DFT results

crystal & case & theory & remark & E$_B$(Ir 4f7/2) (E$_F$ = 0, calibrated to one experimental line) [eV] & Ir 4f7/2 CLS relative to the substrate component [eV] & initial-state term of ΔE$_B$(Ir 4f7/2) relative to the substrate line [eV] & final-state contribution to the Ir 4f7/2 core-level shift relative to the substrate peak [eV] \\
\hline
bare Ir(111) & surface Ir atom (bonded to 9 Ir, and to F of the adsorbate; level with the adsorbate-free surface's top heavy atom; one of 2 alike) beside reacted F2 (split into 2 × F (on Ir)), coverage 0.98 per nm² & r2SCAN ΔSCF on r2SCAN+rVV10 geometries & its lab check passed, but had no case like this; other products may be lower & 60.94 & 0.13 & 0.15 & -0.02 \\